formula	symmetry	case	method	remark	result
initially bare TiN(100), then modified (N replaced by O: 8.4 per nm²)	-	recoil ejection of TiO3 from the surface, kick along the outward normal to the group TiO3 as a whole with ligands that it shared with its neighbours, which has 2 Ti-N and 12 O-Ti bonds to the surface and whose Ti lies 0.36 Å below the highest atom, 0.71 nm² cell at 0 K	r2SCAN meta-GGA	not checked against measurements	unrelaxed removal energy of neutral TiO3 (all atoms fixed) 20.97 eV
the reaction NH3* → NH2* + H* on Ru(10-15) precovered with 2.4 Me-amd per nm²	-	1.69 nm² cell, Me-amd: N,N'-dimethylacetamidinate	RPBE//rev-vdW-DF2	any barrier to entering the layer is left out	energy of the activated complex relative to the reactant in the gas phase 1.14 eV
bixbyite In2O3	Ia-3	Os on In's site, on the In site with 6 O neighbours at a mean 2.18 Å, net spin 3 μB at charge +2 and 2 μB at charge +1	HSE06 hybrid DFT	such energies were too low in their lab check	vertical photoionization energy for electron emission from charge state +1 1.24 eV
ordered Hf0.5Zr0.5O2	Pc, monoclinic	Sr_{Hf}-Ti_{Hf} complex, polar orthorhombic phase, Hf and Zr in alternate (001) planes, charge -2, atom: Ti with 7 O at 1.79 to 2.57 Å, part of the defect	r²SCAN ΔSCF	such values missed their lab check, which had only other elements	ΔEB(Ti 2p) relative to Ti_Hf (q = 0) -0.53 eV; initial-state component of the Ti 2p XPS chemical shift, referenced to titanium substituting for hafnium in the 0 charge state -0.69 eV; final-state relaxation contribution to the Ti 2p BE shift (reference: Ti on the Hf sublattice at charge 0) 0.16 eV
scission of surface-bound Mo(PF3)6 into surface-bound Mo(PF3)5 and PF3 on Mo(110) predosed with N to 4.6 atoms/nm²	-	1.75 nm² cell	harmonic transition-state theory on RPBE//rev-vdW-DF2	the layer rearranges into a higher form than its reference, and a lower one may exist; the search may have missed a lower arrangement of the layer; only an estimate, as no saddle converged; the reactant is unbound in this method, so this means little	log₁₀ of the forward rate constant kf (s⁻¹) at 200 °C -17.4; log₁₀ of the forward rate constant kf (s⁻¹) at 300 °C -12.1; log₁₀ of the forward rate constant kf (s⁻¹) at 400 °C -8.4
SrTiO3 in the perovskite structure with 4 Bi and 4 Sc substituting for Sr and Ti, respectively, per 8 f.u.	-	one quasi-random cell, stress-free	DFT-LDA	not checked against measurements	formation energy relative to 0.5 perovskite SrTiO3 + 0.5 perovskite BiScO3 98.5 meV per formula unit
a-In–Ga–Zn–O with cation ratio In:Ga:Zn = 3:2:1	-	O atom (bonded to 1 In, 1 Ga and 2 Zn at 1.84 to 2.21 Å), defect-free, quenched sample 3	r2SCAN meta-GGA	such values missed their lab check; a learned potential made the glass	C_Q (e²qQ/h) of ¹⁷O 1.88 MHz; asymmetry ηQ of the quadrupole coupling tensor 0.79
adsorbate-free Ta(110)	-	C atom (in C4F2; bonded to F and 2 C, and to Ta of the surface) of reacted hexafluorobutadiene (split into 4 × F (on Ta) and C4F2 (on Ta)), coverage 0.81 per nm²	RPBE ΔSCF on r²SCAN+rVV10 geometries	its lab check passed, but had no case like this; other products may be lower	EB(C 1s) (EF = 0, calibrated to one experimental line) 285.93 eV
cubic W	Im-3m, cubic	substitutional Rh (W site) at the mixed-character 1/2⟨111⟩ dislocation with 71° between line and Burgers vector, Burgers vector 1/2⟨111⟩, line along ⟨111⟩, glide plane (110), one defect per 8.2 Å of line	DFT (PBEsol)	the same calculation in r2SCAN missed its lab check	Eb to the dislocation, positive if attractive 1.28 eV
monoclinic HfO2	-	Pb_{Hf}, charge +1, spin 1/2, about C1 symmetry, nucleus: O with 3 Hf at 2.04 to 2.16 Å, 2.66 Å from the atom with the most spin	r²SCAN on HSE06 geometries	-	integrated spin magnetization in the atom's Voronoi volume 0.090 electrons
cleavage of the Sn–O bond by aqueous OH⁻ in the Sn(OH)F2-OSn(OH)3 cluster model of SnO2	-	3 further explicit waters, etchant at 1 mol/L, hydrolysis	ωB97M-V/SMD//B3LYP-D4	this method missed its lab check; the change with temperature is unreliable; the metal has fewer neighbors than in many solids, so may react far more easily than its film; the metal may hold too few waters; ωB97M-V's barriers on metals are below measured ones; forms with a further bridge, which can be much lower, were left out	largest free energy barrier at 80 °C measured from the reactants or any preceding minimum 53.9 kJ/mol; base-10 logarithm of the per-bond Eyring rate in s⁻¹ at 80 °C and an etchant concentration of 1 mol L⁻¹ 4.9
cubic AlSb	F-43m, cubic	primary Al recoil, bonded to 4 Sb, 144-atom cell at 0 K, kicked along [-1 -0.72 0.65], 11° from pointing at a bonded neighbour, on a line that passes 0.5 Å from the Sb atom 2.6 Å ahead, one trajectory after a recoil of 18.8 eV	r²SCAN molecular dynamics	-	PKA displacement at t = 409.02 fs 5.14 Å; PKA displacement at t = 608.68 fs 4.09 Å; PKA displacement at t = 910.6 fs 4.86 Å; PKA displacement at t = 1368.36 fs 5.09 Å
Ga-Zn-O in the amorphous phase (Ga:Zn at. ratio 1:1)	-	O atom (bonded to 2 Ga and 1 Zn; 3.37 Å from the defect) at interstitial H (charge +1; as a hydroxyl; nearest metals Zn at 2.3 Å, Ga at 2.6 Å, Ga at 2.6 Å, Zn at 2.6 Å and Zn at 2.7 Å)	LAK on r²SCAN geometries	such values missed their lab check; a learned potential made the glass	C_Q (e²qQ/h) of ¹⁷O 4.13 MHz
2 added H at a regular Ge-Ge bond near the GeO2/Ge(001) interface	-	1.1 Å into the Ge from interface 1	HISS	one site in one model; a metastable level in HSE06; the passivant doesn't stay bonded at the defect; its depth differs with its charge; the same calculation in HSE06 missed its lab check	(+2/+1) charge transition level above the Ge VBM 0.69 eV
O interstitial near the interfaces of a HfO2/SiO2/Si(110) gate stack	-	0.7 Å into the amorphous SiO2 from interface 1, the upper (110) face of Si against SiO2, bonded to 2 Si at charge 0, bonded to 2 Si at charge -2	HSE06 hybrid DFT	one site in one model; its rebonding leaves an atom further out short of a bond; the defect moves or rebonds away from this site; its depth differs with its charge; this method missed its lab check	effective U for charge state -1 -2.96 eV
free-standing wurtzite (P6_3mc) AlN(0001) slab with 6 cation layers	-	2×2 cell, with 1 × (OH⁻ added on the positive face and H⁺ added on the negative face) per 33 Å² cell	r²SCAN+rVV10	not checked against measurements; unsure, as the film's gap is nearly or fully closed in r2SCAN+rVV10; only metastable; rough	energy of an S = 1 state with respect to the S = 0 state 2.7 eV
diamond cubic Si	Fd-3m	Pt on Si's site next to interstitial Na, charge 0, spin 1/2, about C1 symmetry, nucleus: Si with 4 Si at 2.35 to 2.50 Å and 1 Na at 2.74 Å, 3.89 Å from the atom with the most spin	HSE06 hybrid DFT	the ground state is unsure; the isotropic part lacks core polarization	eigenvalue of A(²⁹Si) closest to zero -24.2 MHz; ²⁹Si A-tensor principal component of second-largest magnitude -25.4 MHz; ²⁹Si HF tensor principal value Aii (largest in magnitude) -36.5 MHz
α-cristobalite SiO2(101) with 4.9 single silanols per nm²	-	band of the O-C stretch of CH3 bonded to O (the 3rd highest in wavenumber of 3 such; one mode per cell) at the reacting site before the step O-Hf(OMe)3* + H2O → O-Hf(OH)(OMe)2* + MeOH (earlier: Hf(OMe)4 monomer binds at O-H and loses OMe as MeOH), 1.6 nm² cell	rev-vdW-DF2	-	average length of the stretching bonds 1.431 Å
bilayer of ZrSSe (S-Zr-Se from the bottom) on GaSe with its upper layer shifted 5/12 of the cell's long diagonal from AbbA AcB stacking	-	sites lettered from the bottom, anions in capitals, strained to a common lattice, AbbA BaC is at 1/3	r²SCAN+rVV10	not checked against measurements	sliding energy relative to the AbbA BaC registry 5.52 meV per unit cell; vertical separation between the closest atomic planes of neighboring layers 3.256 Å; Δφ (electrostatic potential in vacuum, above minus below) -125.5 mV
GaN	-	Zn_{Ga}-Zn_{Ga} complex, in its lowest form at each charge	HSE06 hybrid DFT	not checked against measurements	ΔE_form at ε_vol = -1.5% (hydrostatic), q = -1, EF at VBM 71 meV; ΔE_form at ε_vol = +1.5% (hydrostatic), q = -1, EF at VBM -74 meV; ΔE_form (-2% biaxial strain, (001) plane, q = -1, EF at VBM) -16 meV; ΔE_form (+2% biaxial strain, (001) plane, q = -1, EF at VBM) -191 meV; change in defect formation energy at -1% strain under uniaxial stress along [100] for charge state -1, most favorable orientation, Fermi level at the VBM -80 meV; change in defect formation energy at +1% strain under uniaxial stress along [100] for charge state -1, most favorable orientation, Fermi level at the VBM -64 meV
O vacancy near the interface of amorphous Al2O3 on single-layer MoS2	-	2.1 Å into the amorphous Al2O3 from interface 1, at a site bonded to 3 Al, Fermi level at the VBM of monolayer MoS2, against O2 molecules	HISS	one site in one model; a nearby site is lower; a lower state of another sort isn't counted; includes a wider rearrangement of the stack; not converged with the cell's size; an unsure charge correction; a lower structure may be missing; not checked against measurements	formation energy (q = +2) 1.35 eV
aqueous conversion of [Ce(C2O4)3(H2O)2]³⁻ (distorted dodecahedral, doublet, ligand bound by 6 carboxyl O) to [Ce(C2O4)3(H2O)]³⁻ (capped octahedral, doublet, ligand bound by 6 carboxyl O)	-	balanced by liquid water; ligand, in any protonation state: oxalate	PBE0-D3(BJ)/SMD//B3LYP-D4 with no outer waters	not checked against measurements	ΔG⦵ at 25 °C 1.9 kJ/mol
interstitial H near the interface of nitrided SiO2 on Si0.75Ge0.25(110) strained to Si	-	5.1 Å into the amorphous SiO2 from interface 2, bonded to 1 O at charge +1, bonded to 1 Si at charge -1	HSE06 hybrid DFT	one site in one model; its depth differs with its charge; this method missed its lab check	effective U for charge state 0 -1.91 eV
GaAs	-	As_{Ga}-Sn_{Ga} complex, charge 0, spin 1/2, about Cs symmetry	PBEsol on HSE06 geometries	-	sum of As atomic spin populations 0.75 electrons; sum of Ga atomic spin populations 0.24 electrons; sum of Sn atomic spin populations 0.01 electrons
reaction Sc(N(CH3)2)3* → Sc(N(CH3)2)2* + N(CH3)2* on Al/Sc-terminated Al3Sc(111) precovered with 15.3 Al per nm²	-	2.03 nm² cell	r²SCAN+rVV10//rev-vdW-DF2	the same calculation in rev-vdW-DF2 missed its lab check on clean surfaces' barriers; the surface itself rearranges; only an estimate, as no saddle converged	energy of the activated complex relative to the reactant in the gas phase -3.27 eV; ETS(covered) − ETS(clean), both relative to the gas phase -1.07 eV
Ge(100)-(2×1) with one OH and one H coadsorbed on each dimer in a non-alternating arrangement along the row	-	Ti atom (in C9H21O3Ti; bonded to 3 O, and to O of the surface) of the adsorbed product of the step O-H* + Ti(OiPr)4 → O-Ti(OiPr)3* + iPrOH, coverage 0.78 per nm²	r²SCAN on r²SCAN+rVV10 geometries	the product may have lower forms; less sure, as electrons probably drifted into a level that the hole pulls down	Bader charge on core-ionised Ti, counting the hole's positive charge 1.99 e; ΔN_Bader of the adsorbate (core-hole state minus ground state, overestimates charge transfer) 0.47
a shorted capacitor of wurtzite Al0.67Sc0.33N (0001) between Pt(111) electrodes	-	8 cation planes thick, ordered alloy with zigzag chains of the rarer cation, fcc Pt strained to fit the film, abrupt single-domain model, with Ga in place of all the outermost cations at its top interface, polarized toward the top interface	r²SCAN+rVV10	the same calculation in HSE06 missed its lab check	n-type Schottky barrier with polarisation pointing away from the interface 1.79 eV; φBn at the interface where P points from the film into the electrode 2.29 eV; hole Schottky barrier height with polarization pointing away from the interface 1.50 eV; hole Schottky barrier height with polarization pointing toward the interface 1.00 eV
fourth transition state in the aqueous cleavage of the Ge-N bond of GeF3-NHGe(OH)3 (a cluster model of the oxidised surface of a nitride of Ge) by water	-	3 further explicit waters, in pure water, associative path; at this point: Ge-O forms	B3LYP-D4/C-PCM	-	r(Ge–N_leaving) 2.022 Å; imag. freq. (abs. value) 64 1/cm; length of the forming Ge–O bond 3.235 Å; angle of the bond being formed to the leaving-group bond 93 deg
interstitial H in amorphous Ga2O3	-	180-atom sample no. 8	r²SCAN + transition-state theory	a learned potential made the glass; the activation energy is too high, to judge by measurements	log10 of the Arrhenius prefactor of the diffusivity in cm²/s for charge +1 between 100 and 400 °C -1.4
TaN	P-6m2	Ga on Ta's site	r2SCAN meta-GGA	not checked against measurements	defect formation energy of dissolved Ga, chemical potentials fixed by bulk Ga and bulk Ta 4.29 eV
hafnon (HfSiO4)	-	Pd interstitial migration, path: the lowest for long-range travel along one line, charge 0	HSE06 hybrid DFT	not checked against measurements	migration energy 0.05 eV; pressure derivative of the migration barrier, dE_m/dP -0.5 Å³; dE_m/dε for in-plane biaxial strain, (001) plane (ε > 0 in tension) 5 meV/%; slope of the hopping barrier versus tensile strain for uniaxial loading along [100] 2 meV/%
a-In–Ga–Zn–O with cation ratio In:Ga:Zn = 1:3:6	-	O atom (bonded to 3 Ga; 3.17 Å from the defect) at an O vacancy holding one H (charge -1; as H on metal; the missing O was bonded to 1 Ga and 3 Zn; nearest metals Zn at 1.7 Å, Ga at 1.8 Å, Zn at 2.1 Å, Zn at 2.1 Å and Ga at 3.4 Å)	r2SCAN meta-GGA	such values missed their lab check; a learned potential made the glass; it may ionize in a larger cell; metals trap two of the electrons, and in HSE06 such forms are almost never as stable as charge +1	C_Q (e²qQ/h) of ¹⁷O 4.74 MHz; asymmetry ηQ of the quadrupole coupling tensor 0.54